- ZrGa–ZnO(0001) interface: r2SCAN with HSE06 band edges (remark: this method failed its lab check) electron barrier 0.05 eV, hole barrier 2.45 eV